DFT results

crystal, space group, system, theory, remark, result
Sr3Nb2MoO9, P-3m1, -, r2SCAN, -, magnetic transition temperature (MFA) 336 K; Weiss temperature 335 K
Mg2ZnP2, P3m1, interstitial Mg, r²SCAN with HSE06 band edges, further charges may be stable, (2+/0) CTL above the VBM 1.17 eV; (2+/0) CTL below the CBM 0.48 eV
monoclinic InBiS2, C2/c, mobile holes (h⁺), r²SCAN + SOC, "The undoped crystal's own electrons and holes change the coefficient by 10 μV/K or more up to 10²¹ per cm³ at 300 K, up to 10²¹ at 600 K and up to 10²¹ at 900 K, and the second set's often at heavier doping and lower temperature too. Those values, of which some even have their sign reversed, hang on the overlap, and on giving electrons and holes the same relaxation time. r2SCAN can close a real gap. HSE06 gives these bands no gap", thermoelectric power at 600 K and a carrier density of 1e+21 cm⁻³ -8 μV/K
monoclinic Au3IrSr6, P21/c, Ir-193 Mossbauer data, r2SCAN, -, nuclear quadrupole splitting of Ir 0.41 mm/s; EFG Vzz (Ir) 2.41 ×10²¹ V/m²; Ir-site field-gradient asymmetry parameter 0.80
tetragonal Zn2PtTi5, I4/mmm, -, r2SCAN, -, EFG Vzz (Pt) -7.21 ×10²¹ V/m²; Pt-site field-gradient asymmetry parameter 0.00
orthorhombic SnScSe3, Cmc21, mobile holes (h⁺), HSE06 + SOC, -, peak thermoelectric power factor per relaxation time at room temperature 0.058 ×10¹⁰ W/(m K² s); peak thermoelectric power factor per relaxation time at 600 K 0.18 ×10¹⁰ W/(m K² s); peak thermoelectric power factor per relaxation time at 900 K 0.23 ×10¹⁰ W/(m K² s)
"In0.125Ga0.875As0.875Sb0.125/GaAs heterostructure, (001) orientation, at the in-plane lattice constant of GaAs", -, -, HSE06 + SOC, -, ΔEc (GaAs relative to In0.125Ga0.875As0.875Sb0.125) 0.116 eV
tetragonal Fe2YB2C, I4/mmm, -, r²SCAN + SOC, -, magneto-crystalline anisotropy energy density K_MCA -1.31 MJ/m³; E_MAE -0.28 meV per magnetic atom
monoclinic In2MnSe2S2, C2, -, r²SCAN+rVV10, -, phonon free energy Fph(200 K) 3 meV atom⁻¹
tetragonal Al4Ga3AuCa2, P-4m2, -, r2SCAN, -, EFG Vzz (Au) -18.6 ×10²¹ V/m²; Au-site field-gradient asymmetry parameter 0.00
orthorhombic RhOsEuB2, F222, Os-189 Mossbauer data, r2SCAN, -, quadrupolar coupling constant at the Os nucleus 24.43 mm/s; EFG Vzz (Os) 34.3 ×10²¹ V/m²; Os-site field-gradient asymmetry parameter 0.15
orthorhombic mercury amide chloride, Pmma, at 300 K, r²SCAN+rVV10, -, median group speed of heat-carrying modes in the direction of best heat conduction 2.3 km/s; median lifetime of phonons carrying heat along the best-conducting direction 3.7 ps
cubic Ru2Zr, Fd-3m, -, r2SCAN, -, mean Ru spin magnetic moment including the spin polarization it induces 0.43 Bohr magnetons
tetragonal Pd9MnHf2, P4/mmm, -, r²SCAN + SOC, -, m_orb(Mn) for M ∥ c 0.016 Bohr magnetons; μ_orb of Mn (spins ∥ a) 0.016 Bohr magnetons
Mg-terminated cubic perovskite-structured KMgF3(001) covered by Sb(0001), -, -, r²SCAN+rVV10, -, separation between the metal and substrate slabs 3.09 Å
trigonal Ga2CrMo3C2, P3m1, -, r2SCAN, -, TC 396 K; magnetic transition temperature (MFA) 847 K; Weiss temperature 847 K; spin wave stiffness parameter Dsw 202 meV Å²; exchange stiffness parameter 1.9 pJ/m
orthorhombic IrRhCoTi, Pmmm, -, r2SCAN, -, Co-site field-gradient asymmetry parameter 0.41
orthorhombic RhCo5Ti6, Immm, -, r²SCAN + SOC, -, m_orb(Rh) for M ∥ c 0.014 Bohr magnetons; m_orb(Rh) for M ∥ b 0.013 Bohr magnetons
SrCuSbTe3, P21/m, holes, HSE06 + SOC, -, thermoelectric power at 600 K and a carrier density of 1e+21 cm⁻³ 54 μV/K
NiPdPtZn, I-4m2, -, r2SCAN, -, EFG Vzz (Pt) 9.14 ×10²¹ V/m²; Pt-site field-gradient asymmetry parameter 0.00
hexagonal AuCaP, P63/mmc, n-type carriers, HSE06 + SOC, -, thermoelectric power at 600 K and a carrier density of 1e+18 cm⁻³ -79 μV/K; thermoelectric power at 600 K and a carrier density of 1e+19 cm⁻³ -100 μV/K; thermoelectric power at 600 K and a carrier density of 1e+20 cm⁻³ -157 μV/K; thermoelectric power at 600 K and a carrier density of 1e+21 cm⁻³ -102 μV/K
tetragonal Zr3GeO8, I-42m, "neutral Zr monovacancy, site 4d at 0 0.5 0.25, Zr-rich", r2SCAN, -, defect formation energy (no ionic relaxation) 18.46 eV; net moment change 2 Bohr magnetons
tetragonal Ga4IrRh3Sr2, P-4m2, -, r2SCAN, -, EFG Vzz (Ir) 25.4 ×10²¹ V/m²; Ir-site field-gradient asymmetry parameter 0.00
monoclinic IrNi2Co, P2/m, -, r2SCAN, -, absolute value of eQV_zz/h at the iridium nucleus 105 MHz; max. NQR freq. (Ir) 54.0 MHz
orthorhombic FeMnYO5, Pbam, -, r2SCAN, -, TC 144 K; magnetic transition temperature (MFA) 295 K; spin-wave bandwidth 69 meV
BaSn(PO4)2, C2/m, "O vacancy, site 4i at 0.31 0 0.88", r²SCAN with HSE06 band edges, further charges may be stable, (2+/0) CTL above the VBM 2.63 eV; (2+/0) CTL below the CBM 3.32 eV
rhombohedral bismuth indate, R3c, -, r2SCAN, -, Bi RMS displacement per axis at 298 K 0.086 Å; In RMS displacement per axis at 298 K 0.076 Å; O RMS displacement per axis at 298 K 0.094 Å
Ca3AlN3, P21/c, electrons, HSE06 + SOC, -, peak thermoelectric power factor per relaxation time at room temperature 8.5 ×10¹⁰ W/(m K² s); peak thermoelectric power factor per relaxation time at 600 K 16 ×10¹⁰ W/(m K² s)
monolayer PtTeSe stacked on monolayer Bi2Te2Se, -, -, HSE06 with a spin-orbit shift, -, calculated band gap of Bi2Te2Se 0.506 eV; calculated band gap of PtTeSe 1.131 eV
orthorhombic In5Ni6Mg, Immm, -, r2SCAN, -, real part of the relative permittivity at 633 nm 0.89
tetragonal ZnCo4V3, P4/mmm, -, r²SCAN + SOC, -, m_orb(Co) for M ∥ c 0.037 Bohr magnetons
Fdd2 PdF4(110) on I4/mcm TlInSe2(110), -, -, r²SCAN+rVV10 with HSE06 band edges, this method missed its lab check, ΔEc (PdF4 relative to TlInSe2) -0.14 eV